holmium orthovanadate (No. 88) was studied in r²SCAN, where its u_rms of Ho along c at 298 K equals 0.062 angstrom, its rms thermal displacement of Ho atoms normal to the c axis at 298 K equals 0.066 angstrom, its u_rms of V along c at 298 K equals 0.069 angstrom, its rms thermal displacement of V atoms normal to the c axis at 298 K equals 0.058 angstrom, its u_rms of O along c at 298 K equals 0.081 angstrom and its rms thermal displacement of O atoms normal to the c axis at 298 K equals 0.081 angstrom.

Within r²SCAN, KIn(TeO3)2 (No. 62) is found to have a u_rms(Te) along a at 298 K of 0.088 angstrom, an rms vibrational amplitude of Te in the b direction at 298 K of 0.087 angstrom, a u_rms of Te along c at 298 K of 0.104 angstrom, a u_rms(O) along a at 298 K of 0.120 angstrom, an rms vibrational amplitude of O in the b direction at 298 K of 0.112 angstrom and a u_rms of O along c at 298 K of 0.132 angstrom.

Within r²SCAN, AgTa3O8 (No. 72) is found to have a u_rms(Ag) along a at 298 K of 0.133 angstrom, an rms vibrational amplitude of Ag in the b direction at 298 K of 0.097 angstrom, a u_rms of Ag along c at 298 K of 0.140 angstrom, a u_rms(Ta) along a at 298 K of 0.058 angstrom, an rms vibrational amplitude of Ta in the b direction at 298 K of 0.059 angstrom and a u_rms of Ta along c at 298 K of 0.055 angstrom.

ZnInAlTe2Se2 (P1) was studied in r2SCAN+rVV10, where its u_rms(Al) along a at 298 K equals 0.108 angstrom, its rms vibrational amplitude of Al in the b direction at 298 K equals 0.108 angstrom, its u_rms of Al along c at 298 K equals 0.108 angstrom, its u_rms(Te) along a at 298 K equals 0.111 angstrom, its rms vibrational amplitude of Te in the b direction at 298 K equals 0.107 angstrom and its u_rms of Te along c at 298 K equals 0.110 angstrom.

DyCo(CN)6·4H2O (No. 63) was studied in r2SCAN+rVV10, where its u_rms(N) along a at 298 K equals 0.151 angstrom, its rms vibrational amplitude of N in the b direction at 298 K equals 0.160 angstrom, its u_rms of N along c at 298 K equals 0.137 angstrom, its u_rms(H) along a at 298 K equals 0.258 angstrom, its rms vibrational amplitude of H in the b direction at 298 K equals 0.220 angstrom and its u_rms of H along c at 298 K equals 0.187 angstrom.

CsAgBr2 (No. 63) was studied in r2SCAN+rVV10, where its u_rms(Cs) along a at 298 K equals 0.160 angstrom, its rms vibrational amplitude of Cs in the b direction at 298 K equals 0.179 angstrom, its u_rms of Cs along c at 298 K equals 0.182 angstrom, its u_rms(Ag) along a at 298 K equals 0.202 angstrom, its rms vibrational amplitude of Ag in the b direction at 298 K equals 0.165 angstrom and its u_rms of Ag along c at 298 K equals 0.201 angstrom.

MnPtGeO6 (No. 163) was studied in r2SCAN+U, where its u_rms of O along c at 298 K equals 0.068 angstrom and its rms thermal displacement of O atoms normal to the c axis at 298 K equals 0.063 angstrom.

Within r2SCAN+U, MnVO3-I is found to have a u_rms(O) along a at 298 K of 0.074 angstrom, an rms vibrational amplitude of O in the b direction at 298 K of 0.076 angstrom and a u_rms of O along c at 298 K of 0.080 angstrom.

Gd5O4(SeO3)2Br3 (No. 12) was studied in r²SCAN, where its u_rms(Gd) along a at 298 K equals 0.076 angstrom, its rms vibrational amplitude of Gd in the b direction at 298 K equals 0.079 angstrom, its u_rms of Gd along c at 298 K equals 0.086 angstrom, its u_rms(Se) along a at 298 K equals 0.078 angstrom, its rms vibrational amplitude of Se in the b direction at 298 K equals 0.092 angstrom and its u_rms of Se along c at 298 K equals 0.084 angstrom.

Within r²SCAN, ordered Cs1.5Na0.5CrO4 (No. 164) is found to have a u_rms of Cs along c at 298 K of 0.140 angstrom, an rms thermal displacement of Cs atoms normal to the c axis at 298 K of 0.164 angstrom, a u_rms of Na along c at 298 K of 0.164 angstrom, an rms thermal displacement of Na atoms normal to the c axis at 298 K of 0.149 angstrom, a u_rms of Cr along c at 298 K of 0.118 angstrom and an rms thermal displacement of Cr atoms normal to the c axis at 298 K of 0.125 angstrom.

Within r2SCAN+U, Mn2SiO4 (Pnma) is found to have a u_rms(Mn) along a at 298 K of 0.091 angstrom, an rms vibrational amplitude of Mn in the b direction at 298 K of 0.082 angstrom, a u_rms of Mn along c at 298 K of 0.081 angstrom, a u_rms(Si) along a at 298 K of 0.072 angstrom, an rms vibrational amplitude of Si in the b direction at 298 K of 0.071 angstrom and a u_rms of Si along c at 298 K of 0.059 angstrom.

praseodymium borate (No. 62) was studied in r²SCAN, where its u_rms(Pr) along a at 298 K equals 0.070 angstrom, its rms vibrational amplitude of Pr in the b direction at 298 K equals 0.067 angstrom, its u_rms of Pr along c at 298 K equals 0.068 angstrom, its u_rms(B) along a at 298 K equals 0.076 angstrom, its rms vibrational amplitude of B in the b direction at 298 K equals 0.070 angstrom and its u_rms of B along c at 298 K equals 0.074 angstrom.